First-principles data

| compound | space group | method | remark | highest phonon wavenumber at q = 0 (without LO–TO splitting) [cm-1] |
|---|---|---|---|---|
| As2Ga3InP2 | Pm | PET-OMat-S (machine-learned potential) | without LO-TO splitting | 327 |
| AsIn6P2Sb3 | P3m1 | PET-OMat-S (machine-learned potential) | without LO-TO splitting | 286 |